hybrid DFT (HSE06) run on InGaF6 in R-3, (11-20)-oriented surface, 7.8 Å film finished: computed min. direct gap = 5.705 eV
r2SCAN+D3(BJ) run on Mg6Pt5Ag in P2/m, (001)-oriented surface, 20.5 Å film finished: WF = 4.3 eV
MACE-MPA-0 (machine-learned potential) run on SrRuAlO6 in P312 (remark: without LO-TO splitting) finished: highest phonon wavenumber at q = 0 (without LO–TO splitting) = 661 cm⁻¹
BEEF-vdW run on Sr2Ag3Zn4Sn in P-4m2, neutral Sr vacancy, 30-atom cell, from the pure elements (remark: doubtful: it includes the strain energy of another functional's geometry) finished: energy of formation = 2.4 eV
hybrid DFT (HSE06) run on TiIn3 in I4/mmm, (100)-oriented surface, 6.2 Å film (remark: doubtful: it includes the strain energy of another functional's geometry) finished: γ_surf = 1.1 J/m^2
EAM (force field) run on Ni2PtAgCu4 in Pmm2 finished: aggregate shear-wave velocity VS = 1.794 km/s, ΘD (elastic) = 258.6 K
OFR2 run on Cr12GaSn2 in I4/m finished: DOS within ~0.4 eV of EF = 0.680 states/eV per atom
BEEF-vdW run on Pd3Ge4 in R-3m finished: DOS within ~0.4 eV of EF = 0.390 states/eV per atom
N12 run on CsLiHgSe2 in I-4m2 finished: me* = 0.15 mₑ
OFR2 run on ZrVSb in I4/mmm (remark: doubtful: it includes the strain energy of another functional's geometry) finished: heat of formation = -0.5 eV/atom
DFT (PBEsol) run on Sc5Ru4Ga in P4/mmm, (101) surface, 9.4 Å film finished: WF = 3.7 eV
hybrid DFT (HSE06) run on RhNiCuZn in F-43m, (110) surface, 10.2 Å film (remark: doubtful: the cells may be in different spin or electronic states, so their differences needn't come from the stated change) finished: DOS within ~0.2 eV of EF = 0.584 states/eV per atom